DFT results

PET-OMat-S (machine-learned potential) run on KScIn2Br6 (R3, no. 146) (remark: without LO-TO splitting) finished: maximum zone-center phonon frequency (no LO-TO splitting) = 213 1/cm
HSEsol+SOC run on YRu (Pm-3m, no. 221) (remark: without LO-TO splitting) finished: maximum zone-center phonon frequency (no LO-TO splitting) = 173 1/cm
GGA-PBEsol run on Cu2HgTiSSe3 (Cm, no. 8), +4.5% shear deformation between [001] and [010] (remark: without LO-TO splitting) finished: maximum zone-center phonon frequency (no LO-TO splitting) = 393 1/cm
r²SCAN run on La3CuGe3 (Imm2, no. 44) (remark: without LO-TO splitting) finished: maximum zone-center phonon frequency (no LO-TO splitting) = 236 1/cm
r²SCAN run on Cs2K2BeSb2 (R-3m, no. 166) (remark: without LO-TO splitting) finished: maximum zone-center phonon frequency (no LO-TO splitting) = 719 1/cm
PET-OMAD-S (machine-learned potential) run on ScPO4 (Cmmm, no. 65) (remark: without LO-TO splitting) finished: maximum zone-center phonon frequency (no LO-TO splitting) = 860 1/cm
EAM (force field) run on Ni4Au (C2/m, no. 12) (remark: without LO-TO splitting) finished: maximum zone-center phonon frequency (no LO-TO splitting) = 288 1/cm
r²SCAN run on GaAl2B2Sb5 (R3m), -0.5% uniaxial strain along [0001] (remark: without LO-TO splitting) finished: maximum zone-center phonon frequency (no LO-TO splitting) = 575 1/cm
HSE run on WO3 (P-421m, no. 113), -2.25% isotropic strain within the (100) plane (remark: without LO-TO splitting) finished: maximum zone-center phonon frequency (no LO-TO splitting) = 1086 1/cm
GGA-PBEsol run on Be2HgZnS4 (Cm, no. 8), fixed Be2HgZnSe4 cell (remark: without LO-TO splitting) finished: maximum zone-center phonon frequency (no LO-TO splitting) = 485 1/cm
r²SCAN run on YScIn2N4 (C2/m), +2.4% biaxial strain in the (001) plane, other dimensions held (remark: without LO-TO splitting) finished: maximum zone-center phonon frequency (no LO-TO splitting) = 567 1/cm
r²SCAN+D3(BJ) run on H3OBr (R3m) (remark: without LO-TO splitting) finished: maximum zone-center phonon frequency (no LO-TO splitting) = 2975 1/cm